AlAsO₄ [I-4, tetragonal], +3% biaxial strain in the (001) plane | MS-PBEl | energy relative to the unstrained cell: 2.808 meV/atom | mean in-plane stress, positive in tension: 1.095 GPa
MgLa₂SiO₆ [I4/m, tetragonal], +2.4% biaxial strain in the (001) plane, other dimensions held | MACE-MPA-0 (machine-learned potential) | energy relative to the unstrained cell: 15.29 meV/atom | mean in-plane stress, positive in tension: 8.468 GPa
AlBN₂ [P3m1, trigonal], +2.25% shear strain between [11-20] and [1-100] | PBEsol | energy relative to the unstrained cell: 1.759 meV/atom | shear stress: 3.029 GPa
PdAl [P213], +1.5% shear strain between [110] and [001] | MEAM (force field) | energy relative to the unstrained cell: 0.373 meV/atom | shear stress: 0.587 GPa
WInO4 [Cmmm], +1% biaxial strain in the (001) plane | HSE06 | energy relative to the unstrained cell: 2.528 meV/atom | mean in-plane stress, positive in tension: 3.381 GPa
Zn₃CoN (zinc cobalt nitride) [P4/mmm, tetragonal], -2% uniaxial strain along [001] | SevenNet-0 (machine-learned potential) | energy relative to the unstrained cell: 2.457 meV/atom | uniaxial stress, positive in tension: -3.126 GPa
CdHgS₂ (cadmium mercury sulfide) [C2, monoclinic], +2.4% biaxial strain in the (010) plane | r²SCAN | energy relative to the unstrained cell: 5.796 meV/atom | mean in-plane stress, positive in tension: 1.641 GPa
ZnCN₂ [R-3m, rhombohedral], -2.4% biaxial strain in the (11-20) plane, other dimensions held | vdW-DF-cx | energy relative to the unstrained cell: 14.42 meV/atom | mean in-plane stress, positive in tension: -9.699 GPa